Calculated properties

- amorphous In-Ga-Zn oxide (In:Ga:Zn = 1:2:1), O atom (bonded to 2 Ga and 1 Zn at 1.84 to 2.03 Å), defect-free, quenched sample 5: r²SCAN with semicore states (remark: such values missed their lab check; a learned potential made the glass) NQCC C_Q for ¹⁷O 5.18 MHz
- the reaction chd* → cyclo[CH2CHCHCHCHCH]* + H* on Mo(110) precovered with 1.7 PhEt per nm², 1.75 nm² cell, PhEt: ethylbenzene, chd: 1,3-cyclohexadiene: RPBE//rev-vdW-DF2 (remark: the layer rearranges into a higher form than its reference, and a lower one may exist; the search may have missed a lower arrangement of the layer; the clean surface's cell may differ in width) transition-state destabilisation relative to the clean surface, both energies referenced to the gas (positive = less stable) 0.83 eV
- the reaction Rh(acac)(CO)2* → Rh(CO)2* + acac* on Rh(211) precovered with 1.7 acac per nm², 1.78 nm² cell, acac: acetylacetonate: optB88-vdW//rev-vdW-DF2 (remark: the same calculation in rev-vdW-DF2 missed its lab check on clean surfaces' barriers; it binds differently on the clean surface) transition-state destabilisation relative to the clean surface, both energies referenced to the gas (positive = less stable) 1.08 eV
- 4H-SiC (space group P63mc), As on Si's site next to B on C's site, 4H polytype, charge +1, spin 1/2, on the quasi-cubic site of C and the quasi-cubic site of Si, about C1 symmetry, nucleus: As with 3 C at 1.93 Å and 1 B at 1.94 Å, part of the defect, 1.94 Å from the atom with the most spin: r²SCAN on HSE06 geometries (remark: probably depends on the cell's size) ⁷⁵As nuclear quadrupole coupling constant -105 MHz, spin-up minus spin-down electron count in the atom's Voronoi cell -0.002 electrons
- pristine Pt(111) surface, reaction ZnEt* → Zn* + Et* (further dissociation; following ZnEt2 → ZnEt* + Et*; the grafted Zn is bonded to three Pt of the surface), lateral cell area of 1.07 nm²: transition-state theory on RPBE//r²SCAN+rVV10 (remark: not checked against measurements; its electronic state is in doubt) log10 of the rate coefficient for crossing the barrier, in s⁻¹, at 100 °C -1.6, log10 of the rate coefficient for crossing the barrier, in s⁻¹, at 200 °C 1.3, log10 of the rate coefficient for crossing the barrier, in s⁻¹, at 300 °C 3.2, log10 of the rate coefficient for crossing the barrier, in s⁻¹, at 400 °C 4.5
- amorphous Al2O3 (7.2 F nm⁻²), ligand transfer F* + B(CH3)3 → CH3* + BF(CH3)2, which hands CH3 to a top Al atom (originally bonded to 2 O and 2 F), A = 1.11 nm² per surface cell: transition-state theory on r²SCAN+rVV10 (remark: this method missed its lab check on barriers; one patch of a glass that a learned potential made; the products lie above the transition state; the surface is metastable, as it has a lower form) log10 of the rate of passing over the activation barrier in s⁻¹ per available site, gas reactant at 1 Torr, 150 °C -3.0, log10 of the rate of passing over the activation barrier in s⁻¹ per available site, gas reactant at 1 Torr, 250 °C -2.5, log10 of the rate of passing over the activation barrier in s⁻¹ per available site, gas reactant at 1 Torr, 350 °C -2.1, log10 k (k in s⁻¹) at 150 °C, starting from the adsorbed state 3.6, log10 k (k in s⁻¹) at 250 °C, starting from the adsorbed state 5.0, log10 k (k in s⁻¹) at 350 °C, starting from the adsorbed state 6.0
- rutile GeO2 (space group P42/mnm), Al on Ge's site next to Ga on Ge's site, charge -1, spin 1/2, about Cs symmetry, nucleus: O with 3 Ge at 1.89 to 1.90 Å, 2.64 Å from the atom with the most spin, mean of 2 alike: DFT-HSE06 site-projected net spin of p character (PAW sphere) 0.022 electrons
- wurtzite aluminum nitride (space group P63mc), Re at the Al position (Re_Al), spin-polarized, total moment 5 μB at charge state -1 and 4 μB at charge state -2, not the lowest-energy structure but a metastable one at charge state -2: DD-r²SCAN + one-dimensional multiphonon theory with HSE06 coupling (remark: the carrier changes its orbital on the way; from an extrapolated curve; such values missed their lab check badly, and real capture can be far faster) electron-capture cross section of the -1 charge state at 300 K, direct multiphonon process 7.4e-18 cm²
- BN (boron nitride) (space group F-43m), interstitial Cl (Cl_i), q = +1, defect density 1×10²⁰ cm⁻³, without phonon-carrier scattering: PBEsol (partly with r²SCAN force constants) + T-matrix and Boltzmann transport (remark: the same calculation in r2SCAN missed its lab check on dopants that give free carriers; the defect's scattering is probably a little low; may not be converged in the phonon mesh; from a small supercell, whose images affect the defect strongly; rough, as an atom is too loosely held to be harmonic; rough, as its distortion may be an artifact of one k-point) lattice thermal conductivity (LTC) at T = 200 K 266 W/(m K), lattice thermal conductivity (LTC) at T = 400 K 240 W/(m K), lattice thermal conductivity (LTC) at T = 600 K 214 W/(m K)
- Ta (tantalum) (space group P42/mnm), migration of the S interstitial: RPBE on rescaled r²SCAN geometries (remark: not checked against measurements) classical energy barrier to three-dimensional migration (no ZPE) 1.07 eV, E_m for 3D diffusion (incl. r2SCAN ZPE) 1.05 eV
- initially bare Nb(110), after adsorbing 13.0 O per nm², reaction 1/2 O2(g) → O(surface), 0.92 nm² cell: rev-vdW-DF2//r²SCAN+rVV10 (remark: r2SCAN+rVV10 missed its lab check) average reaction energy from zero to this coverage -4.56 eV, avg. reaction energy, initial coverage 9.8 nm⁻², final coverage as stated -4.02 eV
- gaseous Zr(NMe2)3(OSiH3), name: tris(dimethylamido)(siloxo)zirconium: binary-encounter-Bethe (BEB) theory on G0W0 levels//ωB97X-D3(BJ) (remark: not checked against measurements) Maxwellian electron-impact ionization rate coefficient at T_e = 2 eV 1.3e-15 m³/s, Maxwellian electron-impact ionization rate coefficient at T_e = 3 eV 9.2e-15 m³/s, Maxwellian electron-impact ionization rate coefficient at T_e = 5 eV 5.4e-14 m³/s, Maxwellian electron-impact ionization rate coefficient at T_e = 10 eV 2.7e-13 m³/s
- non-crystalline In-Zn oxide of metal composition In:Zn = 1:5, In atom (bonded to 5 O; 2.59 Å from the defect) at interstitial H (charge -1; as a hydroxyl; nearest metals Zn at 2.3 Å, Zn at 2.3 Å, Zn at 2.5 Å, Zn at 2.5 Å and In at 2.6 Å): DFT-r2SCAN (remark: such values missed their lab check, which had only other elements; a learned potential made the glass; it may ionize in a larger cell; metals trap two of the electrons, and in HSE06 such forms are almost never as stable as charge +1) indium-115 quadrupolar coupling C_Q -279 MHz, EFG asymmetry parameter η 0.40
- GeS2 with an amorphous structure, reaction Ge-S + H2 → Ge-H + H-S of one molecule with one Ge-S bond, for the bond with the lowest-energy transition state found: r²SCAN on r²SCAN+rVV10 geometries (remark: barely checked against measurements; a learned potential made the glass; probably about 0.2 eV too low, to judge by coupled cluster on molecules; a higher saddle may lie on the way) activation energy E_a from the lowest-energy pre-reaction state at the bond 0.63 eV
- interstitial Ni in amorphous La2O3, mean of per-cell minimum-energy sites: PBEsol on r²SCAN geometries (remark: not checked against measurements; a learned potential made the glass; charge or spin leaves the guest in some cells) (0/+) donor level above the valence band 2.01 eV
- V_N–F pair near the Si3N4/Al0.25Ga0.75N heterointerface on the polar faces, depth 1.4 Å in Al0.25Ga0.75N from interface 1 between metal-polar (0001) Al0.25Ga0.75N and Si3N4: DFT-HSE06 (remark: one site in one model) spin-only total magnetic moment of the supercell, charge state +2 0.00 μB, shortest bond length of the F atom, to Ga, charge state +2 2.137 Å, IAO charge of the F atom, charge state +2 -0.44 e
- fluorine-terminated germanium (110) with one Ge-F bond per top-layer atom, etch step (*Ge)GeF3 + *Ge-F → *Ge + *Ge + GeF4(g) (GeF4 leaving, with a neighbour's F; once the site has reacted with 2 F2), 1.36 nm² slab model: HSE06-D3(BJ)//r²SCAN+rVV10 (remark: r2SCAN+rVV10 missed its lab check on desorption; may include the relief of strain in an etched pit; other bonds change too) reaction energy to separated products 0.64 eV
- amorphous SiO2 with 1.4 free OH per nm², etch step (*O)2SiF2 + Cl2(g) → (*O)SiClF2 + *OCl (Cl2 breaking the Si-O back bond; once the site has reacted with 1 HF), at the Si that starts bonded to F at 1.58, F at 1.58, O at 1.59 and O at 1.61 Å, whose 1.61 Å bond breaks, 1.45 nm² cell: r²SCAN+rVV10 (remark: this method missed its lab check on barriers; a lower path may exist; one patch of a glass that a learned potential made; one site of one small amorphous model; other bonds change too; the surface is metastable, as it has a lower form) E_act (adsorbed reactants → TS) 2.81 eV, TS energy relative to isolated reactants 2.43 eV, reverse barrier height 1.90 eV, overall energy barrier (largest rise from any state to a later one) 2.81 eV
- *CH3C(O)2CHC(CH)O → *CH3C(O)2CHC(C)O + *H over Ir(100): optB88-vdW//rev-vdW-DF2 (remark: not checked against measurements) reaction energy E_rxn, non-interacting separate adsorbates 0.08 eV
- wurtzite GaN (space group P63mc), B on Ga's site next to Sc on Ga's site, charge 0, Cs symmetry, atom: the defect's B, with 4 N as neighbours: DFT-r2SCAN maximum eigenvalue of the atom's 3×3 on-site Hessian block (all other atoms frozen) 18.6 eV/Å², self-force constant along the middle principal axis with the rest of the lattice frozen 16.9 eV/Å², self-force constant along the softest principal axis with the rest of the lattice frozen 12.0 eV/Å²
- diamond cubic silicon (space group Fd-3m), Sn–Co complex (Sn_Si–Co_i), charge +1, spin 1, about C2v symmetry, nucleus: Si with 3 Si at 2.34 to 2.37 Å, 1 Co at 2.49 Å and 1 Sn at 2.57 Å, 2.49 Å from the atom with the most spin, mean of 2 alike: PBEsol on HSE06 geometries spin-up minus spin-down electron count in the atom's Voronoi cell 0.056 electrons
- parallel bilayer of H-WTe2 on PtS2 in AbC AbA stacking, site order bottom to top, uppercase = anion, coherently strained layers: rev-vdW-DF2 (remark: not checked against measurements) electrostatic potential step Δφ across the slab (vacuum above minus below) 438.1 mV, interlayer shear mode frequency in the rigid-layer approximation 16.2 cm⁻¹, layer-breathing mode (LBM) frequency for rigid layers 23.2 cm⁻¹
- Ca/Hf co-substituted AlN in the layered hexagonal phase, kept flat, with cation-site fractions of 16.7% and 16.7%, respectively, 0% biaxial strain relative to the wurtzite phase's (0001) plane, one Al32Ca8Hf8N48 SQS cell: DFT-r2SCAN (remark: not checked against measurements) film energy relative to the wurtzite-type film 321.1 meV per formula unit
- [TiCl3(H2O)3]⁺(aq)/[TiCl3(H2O)3](aq) half-cell: ωB97M-V/C-PCM//B3LYP-D4 with no outer waters and a literature proton hydration energy (remark: the same calculation in ωB97M-V/SMD missed its lab check) standard-state reduction potential referenced to SHE 1.51 V